Computed values

According to ωB97M-V//ωB97X-D3(BJ), non-resonant production of the Ti⁺/S⁻ ion pair by electron impact on gaseous TiS (remark: not checked against measurements; unsure, as CCSD(T) disagrees) has a thermochemical onset at 0 K of 8.85 eV. At the B2GP-PLYP-D3(BJ)//ωB97X-D3(BJ) level, the gas-phase dissociative ionization e⁻ + Sn(OH)(dmap) → Sn(OH) + dmap⁺ (rearranged) + 2 e⁻ (dmap: 1-dimethylamino-2-propoxo) (remark: not checked against measurements) shows a thermochemical onset at 0 K of 9.02 eV. At the ωB97M-V//ωB97X-D3(BJ) level, the dipolar dissociation (DD) channel e⁻ + ZrOCl → O⁻ + [ZrCl]⁺ + e⁻ (gas phase) (remark: not checked against measurements) shows a thermochemical onset at 0 K of 12.83 eV. At the B2GP-PLYP-D3(BJ)//ωB97X-D3(BJ) level, the gas-phase dissociative ionization e⁻ + HN3 → NNN⁺ + H + 2 e⁻ (parent molecule: hydrazoic acid) (remark: this method's mean absolute error is over its lab check's limit; spin-contaminated) shows a thermochemical onset at 0 K of 15.03 eV. At the ωB97M-V//ωB97X-D3(BJ) level, the gas-phase dissociative ionization e⁻ + AlMe2(GeH3) → AlMe2 + GeH3⁺ + 2 e⁻ (remark: not checked against measurements) shows a thermochemical onset at 0 K of 10.92 eV. At the ωB97M-V//ωB97X-D3(BJ) level, the electron-induced breakup of a free SiCl3(OCH2CF3) molecule into structurally rearranged SiCl2(OCH2CF3)⁺, a neutral chlorine atom and 2 outgoing electrons (remark: not checked against measurements) shows a thermochemical onset at 0 K of 11.40 eV. At the CCSD(T)//ωB97X-D3(BJ) level, dissociative ionization of gas-phase CH2=NH by electron impact to give H⁺ + HCNH + 2e⁻ (parent molecule: methanimine) shows a thermochemical onset at 0 K of 17.67 eV. At the ωB97M-V//ωB97X-D3(BJ) level, the gas-phase DEA reaction CF2I + e⁻ → CF2 + I⁻ (remark: not checked against measurements) shows a thermochemical onset at 0 K of -2.30 eV. According to r²SCAN-D4//ωB97X-D3(BJ), the SiBr⁺ + Cl + 2e⁻ channel in electron ionization of gaseous SiClBr (remark: not checked against measurements) has a thermochemical onset at 0 K of 11.80 eV. At the PBE0-D3(BJ)//ωB97X-D3(BJ) level, the formation of the CF⁺/CF2⁻ ion pair in electron collisions with free C2F3 molecules (parent molecule: trifluorovinyl radical) (remark: not checked against measurements) shows a thermochemical onset at 0 K of 12.25 eV. According to r²SCAN-D4//ωB97X-D3(BJ), the gas-phase ion-pair formation e⁻ + SiH(OEt) → Si(OEt)⁺ + H⁻ + e⁻ (remark: not checked against measurements) has a thermochemical onset at 0 K of 8.60 eV. At the CCSD(T)//ωB97X-D3(BJ) level, the gas-phase dissociative electron attachment e⁻ + SiMe3(OMe) → SiMe2(OMe) + CH3⁻ (remark: not checked against measurements) shows a thermochemical onset at 0 K of 3.93 eV.